Simulation summary

α-LiSiON by DFT (r2SCAN) → magnetic moment per atom 0.00 Bohr magnetons per atom
TaReBe (space group Cmcm) by DFT (r2SCAN) → magnetic moment per atom 0.00 Bohr magnetons per atom
Co2NiSi6 (space group Immm) by DFT (r2SCAN) → magnetic moment per atom 0.00 Bohr magnetons per atom
ReRh (space group Pnma) by DFT (r2SCAN) → magnetic moment per atom 0.00 Bohr magnetons per atom
CuAl3PN5 (space group P-42_1m) by r2SCAN+rVV10 → magnetic moment per atom 0.00 Bohr magnetons per atom
RbFe(SeO3)2 (space group R-3) by r2SCAN+U+rVV10 → magnetic moment per atom 0.00 Bohr magnetons per atom
VW12Pb (space group I4/mmm) by DFT (r2SCAN) (remark: the magnetic order is undecided) → magnetic moment per atom 0.10 Bohr magnetons per atom
Sr5CaIr4O18 (space group Pc) by DFT (r2SCAN) → magnetic moment per atom 0.00 Bohr magnetons per atom
Sr7CuPd8F48 (space group P1) by DFT (r2SCAN) (remark: the magnetic order is undecided) → magnetic moment per atom 0.02 Bohr magnetons per atom
Cs2BiS2 (space group Pc) by r2SCAN+rVV10 → magnetic moment per atom 0.00 Bohr magnetons per atom
Be2Ge2AsP3 (space group C2) by hybrid DFT (HSE06) → magnetic moment per atom 0.00 Bohr magnetons per atom
ordered Ba0.2Ca0.8Te (space group P6_3/mmc) by r2SCAN+rVV10 → magnetic moment per atom 0.00 Bohr magnetons per atom